DFT results

Compound & Space group & System & Theory & Remark & Smallest-magnitude principal value of the ⁸⁷Sr hyperfine tensor [MHz] & Principal HFCC A(⁸⁷Sr), intermediate in magnitude [MHz] & ⁸⁷Sr principal hyperfine coupling constant of largest magnitude [MHz] \\
\hline
tetragonal SrTiO3 & I4/mcm & Mg on Ti's site next to interstitial H, charge 0, spin 1/2, about C1 symmetry, nucleus: Sr with 12 O at 2.61 to 2.92 Å, 2.81 Å from the atom with the most spin & hybrid DFT (HSE06) & this charge is never the stable one; some of the distortion may be the host's own; the isotropic part lacks core polarization & 2.77 & 3.50 & 3.68 \\